Calculated properties

diamond cubic Si (Fd-3m), interstitial Re, net spin 0 μB at charge +1 and 1 μB at charge 0 by DD-r2SCAN (remark: such values missed their lab check) → emission width at 0 K (electron capture at charge +1) 0.06 eV, emission width at 0 K (hole capture at charge 0) 0.06 eV
gaseous pentamethylcyclopentadiene (C5Me5H), C atom (bonded to 3 H and C; C-C 1.53 Å), single molecule in vacuum by r2SCAN ΔSCF on r2SCAN+rVV10 geometries → core-level C 1s binding energy (from the vacuum level, calibrated to one measured line) 290.27 eV, core-level C 1s binding-energy shift (relative to C bonded to 4 H in gaseous CH4) -0.58 eV, initial-state part of the C 1s shift (relative to C bonded to 4 H in gaseous CH4) 0.31 eV, final-state (screening) part of the C 1s shift (relative to C bonded to 4 H in gaseous CH4) -0.89 eV